Crystal; Space group; Case; Functional; Density of states N(E) averaged over approximately EF ± 0.2 eV [states/eV per atom]; Energy difference ΔE with respect to the unstrained lattice [meV atom⁻¹]; Shear stress component [GPa]
hexagonal Zn₃Pt₂Sr; P6/mmm, hexagonal; strained +1.12% in shear between [11-20] and [1-100]; r²SCAN+SOC; 0.338; 0.302; 0.464